Computed values

Within r2SCAN, an O vacancy in an O-enriched stack of amorphous HfO₂ between W(110) electrodes, 6.2 extra O per nm² (1.5 Å from the electrode's outer plane at interface 1, at a site bonded to 1 Hf + 2 W, 8.8×10¹³ per cm²) (remark: one site in one model; only its sign was checked against measurements) is found to have a change in n-type Schottky barrier height, ΔSBH_n (positive with rising EWF) of -0.02 eV.
the Ti_Hf substitutional defect in the TiN(001)/m-HfO₂(010)/TiN(001) heterostructure with 3.7 O/nm² in excess (3.2 Å from the electrode's outer plane at interface 1, in the monoclinic HfO2, at a site bonded to 6 O, 9.4×10¹³ per cm²) was studied in r2SCAN (remark: one site in one model; only its sign was checked against measurements), where its change in n-type Schottky barrier height, ΔSBH_n (positive with rising EWF) equals 0.02 eV.